DFT results

[RPBE ΔSCF on r²SCAN+rVV10 geometries] adsorbate-free Ru(0001), Hf atom (bonded to H, 6 C and 2 Cl, and to 3 Ru of the surface) of intact adsorbed HfCp2Cl2, adsorbed at an areal density of 0.99/nm² (remark: not checked against measurements; partly dissociated, with a bond stretched by over 18%; less sure for a transition metal in a compound): core-level Hf 4f7/2 binding-energy shift (relative to Hf bonded to 2 Cl and 10 C in gaseous HfCp2Cl2, after adding the adsorbate-free surface's work function) = -1.67 eV
[HSE06 ΔSCF on r²SCAN+rVV10 geometries] F-terminated amorphous HfO₂ (6.7 F nm⁻²), surface Hf atom (bonded to 4 O and 2 F, and to Cl of the adsorbate; 3.3 Å below the adsorbate-free surface's top heavy atom) beside reacted SiCl4 (split into Cl3Si (on O) and Cl (on Hf)), adsorbed at an areal density of 0.84/nm² (remark: its lab check passed, but had no case like this; one small patch, and a learned potential made the glass; the surface is metastable, as it has a lower form; other products may be lower; less sure for a transition metal in a compound): Hf 4f7/2 core-level shift with respect to the substrate line = 0.61 eV
[r²SCAN ΔSCF on r²SCAN+rVV10 geometries] adsorbate-free Mo(110), Hf atom (bonded to 4 O, and to Mo of the surface) of intact adsorbed Hf(OEt)4, adsorbed at an areal density of 0.65/nm² (remark: not checked against measurements; less sure for a transition metal in a compound): core-level Hf 4f7/2 binding-energy shift (relative to Hf bonded to 4 O in gaseous Hf(OEt)4, after adding the adsorbate-free surface's work function) = -1.54 eV, initial-state part of the Hf 4f7/2 shift (relative to Hf bonded to 4 O in gaseous Hf(OEt)4, after adding the adsorbate-free surface's work function) = 1.39 eV, final-state (screening) part of the Hf 4f7/2 shift (relative to Hf bonded to 4 O in gaseous Hf(OEt)4, after adding the adsorbate-free surface's work function) = -2.93 eV
[r²SCAN ΔSCF on r²SCAN+rVV10 geometries] Si0.5Ge0.5(100)-(2×1), with one Cl on each dimer atom, Hf atom (bonded to 4 N, and to Cl of the surface) of intact adsorbed Hf(NMe2)4, coverage 0.82 per nm² (remark: not checked against measurements; one random arrangement of the alloy; at best metastable, as a reacted form is lower; less sure for a transition metal in a compound): BE(Hf 4f7/2) − BE(Hf 4f7/2, Hf bonded to 4 N in gaseous Hf(NMe2)4) = 0.90 eV, initial-state Hf 4f7/2 binding-energy shift with respect to Hf bonded to 4 N in the gas-phase Hf(NMe2)4 molecule = 2.11 eV, final-state (screening) contribution to the Hf 4f7/2 core-level shift relative to Hf bonded to 4 N in gaseous Hf(NMe2)4 = -1.21 eV